{"formula": "InGe2Te3", "sg": "Immm, No. 71", "case": "+3% biaxial strain in the (001) plane", "xc": "HSE06", "calculated VBM–CBM gap [eV]": 0.00}
{"formula": "LiCa2RuO6", "sg": "I4/m", "xc": "r2SCAN+D3(BJ)-ATM", "calculated VBM–CBM gap [eV]": 0.00}
{"formula": "HfMoVTe6", "sg": "P3m1, No. 156", "xc": "rev-vdW-DF2", "calculated VBM–CBM gap [eV]": 0.00}
{"formula": "Ti5Ir7", "sg": "P-3m1, No. 164", "xc": "r2SCAN-L", "calculated VBM–CBM gap [eV]": 0.00}
{"formula": "alpha-Bi2O3", "sg": "P21/c", "case": "+2% uniaxial strain along [100]", "xc": "GW (G0W0@HSE06)", "calculated VBM–CBM gap [eV]": 3.38, "expt.": "unstrained Bi2O3 (P21/c): band gap = 2.8 eV (approximate)"}
{"formula": "CaCu", "sg": "Pm-3m, No. 221", "xc": "HSE06", "calculated VBM–CBM gap [eV]": 0.00}
{"formula": "Co6HfTaTiSi6", "sg": "Fmm2, No. 42", "xc": "r2SCAN+rVV10", "calculated VBM–CBM gap [eV]": 0.00}
{"formula": "C14H18Au2Cl4N2", "sg": "C2/m, No. 12", "xc": "HISS", "calculated VBM–CBM gap [eV]": 3.04}